compound, space group, method, result
Re3Ge7, Cmcm, r²SCAN, DOS at the Fermi level (SOC included) 0.18 per eV per atom
Ca4Cu3Sb8, #115, r²SCAN+rVV10, DOS at the Fermi level (SOC included) 0.47 per eV per atom
Ca2IrSi2, #12, r²SCAN, DOS at the Fermi level (SOC included) 0.35 per eV per atom; cohesive energy including spin-orbit coupling 4.74 eV atom⁻¹
Hf2TiNi2Pd2As4, Pm, r²SCAN, DOS at the Fermi level (SOC included) 0.14 per eV per atom
CoNi2Sn4, #166, r²SCAN, DOS at the Fermi level (SOC included) 0.42 per eV per atom
Ca2RhIr3As4, P-4m2, r²SCAN, DOS at the Fermi level (SOC included) 0.41 per eV per atom
IrAuZn2, #65, r²SCAN, DOS at the Fermi level (SOC included) 0.23 per eV per atom
Y2Pt4Zn3Al, P-4m2, r²SCAN, DOS at the Fermi level (SOC included) 0.46 per eV per atom; cohesive energy including spin-orbit coupling 4.59 eV atom⁻¹
Rh2Pt6Sn, #136, r²SCAN, DOS at the Fermi level (SOC included) 1.05 per eV per atom
BaAu3Si, #129, r²SCAN, DOS at the Fermi level (SOC included) 0.48 per eV per atom
BaZnSb2, Pnma, r²SCAN+rVV10, DOS at the Fermi level (SOC included) 0.09 per eV per atom
Y2Au2In, #127, r²SCAN, DOS at the Fermi level (SOC included) 0.65 per eV per atom
Hf4PSe5, C2/m, r²SCAN, DOS at the Fermi level (SOC included) 0.29 per eV per atom
Ba3Au2Ga4, C2/m, r²SCAN, DOS at the Fermi level (SOC included) 0.52 per eV per atom
Ni5SiSb, P4/mmm, r²SCAN, DOS at the Fermi level (SOC included) 0.46 per eV per atom
LaPt3Ga4, P4/mmm, r²SCAN, DOS at the Fermi level (SOC included) 0.49 per eV per atom
MgPtIn, #216, r²SCAN, DOS at the Fermi level (SOC included) 0.43 per eV per atom
PaMnFeP2, I-4m2, r²SCAN, DOS at the Fermi level (SOC included) 0.41 per eV per atom
La2AgSn, #225, r²SCAN, DOS at the Fermi level (SOC included) 0.44 per eV per atom
La2Rh4Sn3Bi, P-4m2, r²SCAN, DOS at the Fermi level (SOC included) 0.60 per eV per atom
Ba6AuP2N, #14, r²SCAN+rVV10, DOS at the Fermi level (SOC included) 0.15 per eV per atom
Sr2Pt3CuSn4, #115, r²SCAN, DOS at the Fermi level (SOC included) 0.42 per eV per atom
Cu4AuGa, Pmmn, r²SCAN, DOS at the Fermi level (SOC included) 0.29 per eV per atom
Cs3Y2PaSe6, C2/m, r²SCAN+rVV10, DOS at the Fermi level (SOC included) 0.56 per eV per atom
ScPtAl2, #63, r²SCAN, DOS at the Fermi level (SOC included) 0.39 per eV per atom; cohesive energy including spin-orbit coupling 5.13 eV atom⁻¹
RhPdSn, #62, r²SCAN, DOS at the Fermi level (SOC included) 0.58 per eV per atom
Cu5AuZn2, #55, r²SCAN, DOS at the Fermi level (SOC included) 0.26 per eV per atom
Sr3Ag2Au9, #71, r²SCAN, DOS at the Fermi level (SOC included) 0.26 per eV per atom
Ca4GaSn3, Pmm2, r²SCAN, DOS at the Fermi level (SOC included) 0.24 per eV per atom
MgHf2ZrN4, #74, r²SCAN, DOS at the Fermi level (SOC included) 0.21 per eV per atom; cohesive energy including spin-orbit coupling 6.60 eV atom⁻¹
Sr3Au4Bi2, #12, r²SCAN+rVV10, DOS at the Fermi level (SOC included) 0.30 per eV per atom
AcMnOTe2, C2/m, r²SCAN, DOS at the Fermi level (SOC included) 0.22 per eV per atom